CdCs2SnTe4 [I-42m]
functional: r²SCAN+rVV10
bulk modulus: 19 GPa